Calculated properties

formula & space group & system & theory & remark & result \\
\hline
AuPdSi2Sr & I-4m2, no. 119 & - & r2SCAN & - & computed band gap 0.00 eV \\
Y2OIBr & C2/m & - & rev-vdW-DF2 & - & volume 27.2 Å³ per atom \\
AlAsB2P2 & P21, no. 4 & neutral phosphorus vacancy (V(P)) (next to 4 B), supercell of 48 atoms & r2SCAN & - & mean outward shift of the defect site's first shell of neighbours 0.347 Å; largest shift of a host atom 0.415 Å \\
CdCu4HgSn2Te8 & Amm2, no. 38 & - & r2SCAN & - & volume 30.3 Å³ per atom \\
CaMgY2O8 & Cm & - & PBEsol & - & energy of mixing from CaYO4 and MgYO4 in the Cm structure -2.411 meV/atom \\
HfMg2Zn3 & P4/mmm, no. 123 & - & HSE06 & - & computed band gap 0.00 eV \\
BiO6Pb2Ru & - & slab cut parallel to the (001) plane, roughly 8 angstroms thick, using the ordered phase's crystallographic axes & LDA & not the ground state & density of states within about 0.2 eV of the Fermi level 0.400 states/eV per atom; spin polarisation near the Fermi level 19.92 %; largest spin moment on one atom 1.460 μB \\
CoGe2RuSr & I-4m2, no. 119 & neutral cobalt vacancy (V(Co)), 25 atoms per supercell, pure elements as reference & HSE06 & doubtful: it includes the strain energy of another functional's geometry & formation energy 1.06 eV \\